Within rev-vdW-DF2, the SiH2OC(CF3)(CHC(CF3)(O)) surface species on Ir(100) is found to have a nearest-neighbour O_ads–Ir_surf distance of 2.13 Å, a nearest-neighbour C_ads–Ir_surf distance of 2.13 Å, a nearest-neighbour Si_ads–Ir_surf distance of 2.35 Å, a length of the longest O-C bond within the adsorbed species of 1.41 Å, a longest C–C bond in the adsorbed species of 1.55 Å and an O-Si bond length of the adsorbed species of 1.72 Å.